| Crystal | Space group | Functional | Remark | Theoretical smallest valence-to-conduction band gap at the same k-point [eV] |
|---|---|---|---|---|
| SnPtO4 | No. 65 | rSCAN | doubtful: the gap is so narrow that the bands may be crossed or inverted | 0.081 |